Computed values

Formula, Symmetry, Case, Functional, Remark, Largest equal-time local magnetic moment of any d shell [μB]
α-Cu₃O₈V₂, -, "substitutional cobalt impurity at the vanadium site (Co_V), 1 in 4", PBEsol+DMFT, "doubtful: differences from other cells or methods may come from unequal k-meshes, smearings or other settings", 1.510
Ca₂CuO₃, "Immm, No. 71", "substitutional selenium impurity at the copper site (SeCu), 1 in 5", PBEsol+DMFT, -, 0.898
PtCo2Ir2Al5, Cm, -, PBEsol+DMFT, -, 1.366
Co₇Fe₅, "P3m1, No. 156", -, PBEsol+DMFT, -, 2.158